Computed values

cobalt disilicide in Fm-3m, no. 225, fluorite phase, (001)[110] shear deformation with the remaining strain components free to relax; r²SCAN; distance between the Co-Si neighbours that the load stretches most (at 0% shear strain) 2.300 Å; distance between the Co-Si neighbours that the load stretches most (at 1.4% shear strain) 2.307 Å; distance between the Co-Si neighbours that the load stretches most (at 3.5% shear strain) 2.316 Å; distance between the Co-Si neighbours that the load stretches most (at 7% shear strain) 2.333 Å; distance between the Co-Si neighbours that the load stretches most (at 10.5% shear strain) 2.349 Å